Calculated properties

Formula, Space group, Case, Theory, Remark, Result
ordered Hf0.5Zr0.5O2, Pc, "La-vacancy pair (La_Zr–V_O), an ordered alloy, in its lowest form at each charge", DD-r²SCAN, the supercell may bias an open shell's anisotropy; not checked against measurements, "lowest eigenvalue of the elastic dipole tensor in charge state 0 (positive for lattice expansion) 9.3 eV; P_2 (q = 0), elastic dipole tensor eigenvalue with P_1 ≤ P_2 ≤ P_3 (positive for expansion) 12.1 eV; largest eigenvalue of the defect force-dipole tensor at charge 0 (positive when the defect expands the lattice) 13.5 eV"
gas-phase protolysis Ir(cod)Cp + HI → Ir(cod)I + CpH, -, "cod: 1,5-cyclooctadiene", transition-state theory with Eckart tunneling on ωB97M-V//ωB97X-D3(BJ), this method missed its lab check on rates, log10(k_∞/k_coll) at 100 °C -15.9; log10(k_∞/k_coll) at 200 °C -13.6; log10(k_∞/k_coll) at 300 °C -12.0; log10(k_∞/k_coll) at 400 °C -11.0
MoSi2, I4/mmm, Mo-site Cd, DFT-r2SCAN, not checked against measurements; may not be converged with the cell's size, "Cd impurity formation energy, referenced to bulk Cd and bulk Mo 5.25 eV"
"H_i defect in amorphous In-Nb oxide, cation ratio In:Nb = 5:1", -, "charge +1, as a hydroxyl whose O is bonded to In at 2.18 Å, In at 2.21 Å, Nb at 2.35 Å, with the next O 1.73 Å from H", DFT-r2SCAN, a learned potential made the glass; this method's wavenumbers just missed their lab check, harmonic O–H bond-stretching wavenumber 3225 cm-1; O–H bond distance 0.990 angstrom; net Bader charge of H 0.62 e